Ga7AlP3As5 (space group Cm), +3% uniaxial strain along [001], other dimensions held by HSE06@PBE => computed band gap Eg 1.2 eV